First-principles data

compound & symmetry & theory & calculated band gap [eV] \\
\hline
Ca2BeP2 & Cmc21 & HSE06 hybrid DFT & 0.45 \\
gold antimonide Au$_3$Sb & Pm$\bar{3}$m & HSE06 hybrid DFT & 0.00 \\
Cu$_4$O$_{10}$Se$_3$ & P$\bar{1}$ & HSE06 hybrid DFT & 3.23 \\
rubidium gadolinium iridium oxide Rb$_2$GdIrO$_6$ & Fm$\bar{3}$m & r2SCAN meta-GGA & 0.00 \\
Cr$_2$GeO$_4$F$_2$ & Pnma & r2SCAN+U & 3.45 \\
MoRbO$_2$F$_3$ & Imma & HSE06 hybrid DFT & 5.15 \\
strontium indium silicide SrInSi & P6$_3$/mmc & r2SCAN meta-GGA & 0.00 \\
PuRb$_2$O$_2$F$_4$ & C2/m & r2SCAN meta-GGA & 1.64 \\